Simulation summary

Calculations on Ru5Pt (R32) with SevenNet-l3i5 (machine-learned potential) yield a shear modulus (Hill average) of 71.63 GPa, a Young's modulus (Hill average) of 198.4 GPa, an elastic constant C11 of 362.7 GPa, an elastic constant C12 of 236.6 GPa, an elastic constant C13 of 239.7 GPa and an elastic constant C33 of 437.9 GPa.
With PET-OMAD-S (machine-learned potential), we obtain for Ga2AlP2Sb (I-4m2) a shear modulus (Hill average) of 35.64 GPa, a Young's modulus (Hill average) of 90.95 GPa, an elastic constant C11 of 121.3 GPa, an elastic constant C12 of 30.92 GPa, an elastic constant C13 of 51.38 GPa and an elastic constant C33 of 99.29 GPa.
Calculations on rock-salt SrS (Fm-3m) with GGA-PBEsol yield a shear modulus (Hill average) of 34.65 GPa, a Young's modulus (Hill average) of 85.44 GPa, an elastic constant C11 of 122.9 GPa, an elastic constant C12 of 18.56 GPa, an elastic constant C44 of 26.20 GPa and a highest zone-centre vibration of the computed cell of 217.4 cm⁻¹.
Calculations on cubic antiperovskite La3AlN with PET-OMAD-S (machine-learned potential) yield a shear modulus (Hill average) of 30.24 GPa, a Young's modulus (Hill average) of 78.48 GPa, an elastic constant C11 of 128.3 GPa, an elastic constant C12 of 32.69 GPa, an elastic constant C44 of 22.06 GPa and a highest zone-centre vibration of the computed cell of 350.5 cm⁻¹.